Calculated properties

With r2SCAN, we obtain for ordinary-density a-SiO$_{2}$ from a bond-switching model, with one extra Rh atom (in the +2 charge state, mean over the most stable site of each cell) (remark: the glass is a bond-switching model) a Bader charge of Rh of 1.13 e and a net spin moment of 1 μB.